MgZr2NbO3N3 (R3); r2SCAN; magnetic moment 0.0 μB/atom